First-principles data

r²SCAN run on ScZrSi (P4/nmm), (100) slab, 12.0 Å film finished: mean distance to the nearest neighbour = 2.776 Å, distance between the film's outermost nuclei = 10.35 Å, shortest distance between two atoms = 2.716 Å
r²SCAN run on AgCu3Al3 (R3m), (11-20) slab, 5.5 Å film (remark: doubtful: the cells may differ in a second way, such as a distortion that only some of them made, so their differences needn't come from the stated change) finished: mean distance to the nearest neighbour = 2.507 Å, distance between the film's outermost nuclei = 4.336 Å, shortest distance between two atoms = 2.376 Å
r²SCAN run on CaZn2Sb2 (P-3m1), (10-11) slab, 6.8 Å film finished: mean distance to the nearest neighbour = 2.726 Å, distance between the film's outermost nuclei = 4.176 Å, shortest distance between two atoms = 2.579 Å
HSE06 run on Cs2TeCl4Br2 (I4/mmm), (100) surface, 7.5 Å film finished: mean distance to the nearest neighbour = 2.821 Å, distance between the film's outermost nuclei = 7.298 Å, shortest distance between two atoms = 2.486 Å
r²SCAN run on hcp Sn (P63/mmc), (0001) surface, 5.3 Å film finished: mean distance to the nearest neighbour = 3.200 Å, distance between the film's outermost nuclei = 2.526 Å, shortest distance between two atoms = 3.200 Å
r2SCAN+D3(BJ) run on ScBr3 (R-3), nanosheet, 1 layer finished: mean distance to the nearest neighbour = 2.649 Å, height between the outermost atoms = 3.054 Å, lattice constant a = 6.690 Å
GGA-PBEsol run on CrMn2Ni (P4/mmm), (110) slab, 4.1 Å film (remark: doubtful) finished: mean distance to the nearest neighbour = 2.389 Å, distance between the film's outermost nuclei = 2.163 Å, shortest distance between two atoms = 2.380 Å
r²SCAN run on SnGeSeTe (R3m), (11-20) surface, 8.4 Å film finished: mean distance to the nearest neighbour = 2.692 Å, distance between the film's outermost nuclei = 6.329 Å, shortest distance between two atoms = 2.632 Å
r²SCAN run on LaAuZnAs2 (P3m1), (11-20) slab, 8.6 Å film finished: mean distance to the nearest neighbour = 2.600 Å, distance between the film's outermost nuclei = 7.189 Å, shortest distance between two atoms = 2.482 Å
GGA-PBEsol run on BaCrS3 (P6_3/mmc), (10-10) slab, 5.7 Å film finished: mean distance to the nearest neighbour = 2.478 Å, distance between the film's outermost nuclei = 3.702 Å, shortest distance between two atoms = 2.303 Å
GGA-PBEsol run on Mg2LaZn2Sn2, (11-20)-oriented slab, about 9 Å thick (on the ordered crystal's own axes), with In for the outermost Mg finished: mean distance to the nearest neighbour = 2.806 Å, height between the outermost atoms = 7.950 Å, distance from a replaced site to the nearest atom of the rest of the film = 2.703 Å
r²SCAN run on La2Ni2Ag (P4/mbm), (101) slab, 10.1 Å film finished: mean distance to the nearest neighbour = 2.599 Å, distance between the film's outermost nuclei = 9.453 Å, shortest distance between two atoms = 2.369 Å
r²SCAN run on Sc3Zr (P-6m2), (11-20) slab, 4.9 Å film finished: mean distance to the nearest neighbour = 3.045 Å, distance between the film's outermost nuclei = 3.177 Å, shortest distance between two atoms = 2.985 Å
GGA-PBEsol run on LaScAl2O6 (Imm2), (100) surface, 10.6 Å film finished: mean distance to the nearest neighbour = 1.951 Å, shortest distance between two atoms = 1.793 Å
r²SCAN run on VPt4 (I4/m), (100) slab, 9.2 Å film finished: mean distance to the nearest neighbour = 2.639 Å, distance between the film's outermost nuclei = 8.390 Å, shortest distance between two atoms = 2.621 Å
r²SCAN run on Cd2Hg2SSe3 (P3m1), (11-20) slab, 8.6 Å film finished: mean distance to the nearest neighbour = 2.567 Å, distance between the film's outermost nuclei = 6.973 Å, shortest distance between two atoms = 2.471 Å
r²SCAN run on Zr2TaC2N (P3m1), (11-20) slab, 9.7 Å film finished: mean distance to the nearest neighbour = 2.176 Å, distance between the film's outermost nuclei = 8.130 Å, shortest distance between two atoms = 2.049 Å
r²SCAN run on Mg3IrAu2 (P4/mmm), (110) slab, 6.6 Å film finished: mean distance to the nearest neighbour = 2.712 Å, distance between the film's outermost nuclei = 4.660 Å, shortest distance between two atoms = 2.568 Å
r²SCAN run on MoPtNi2 (I-4m2), (100) slab, 7.3 Å film finished: mean distance to the nearest neighbour = 2.498 Å, distance between the film's outermost nuclei = 5.430 Å, shortest distance between two atoms = 2.425 Å
r²SCAN run on Co8Si (I4/mmm), (110) slab, 10.4 Å film finished: mean distance to the nearest neighbour = 2.444 Å, distance between the film's outermost nuclei = 8.681 Å, shortest distance between two atoms = 2.438 Å
r²SCAN run on Ni2SnSb (Pmmn), (001) slab, 13.5 Å film finished: mean distance to the nearest neighbour = 2.516 Å, distance between the film's outermost nuclei = 12.28 Å, shortest distance between two atoms = 2.459 Å
r²SCAN run on NbRu2Al (P4/mmm), (110) slab, 4.4 Å film finished: mean distance to the nearest neighbour = 2.565 Å, distance between the film's outermost nuclei = 2.274 Å, shortest distance between two atoms = 2.562 Å
r²SCAN run on MgLa3Zn4 (R-3m), (10-10) surface, 7.3 Å film finished: mean distance to the nearest neighbour = 2.999 Å, distance between the film's outermost nuclei = 6.264 Å, shortest distance between two atoms = 2.762 Å
r²SCAN run on In5NP4 (R3m), (11-20) surface, 8.1 Å film finished: mean distance to the nearest neighbour = 2.403 Å, distance between the film's outermost nuclei = 6.864 Å, shortest distance between two atoms = 2.080 Å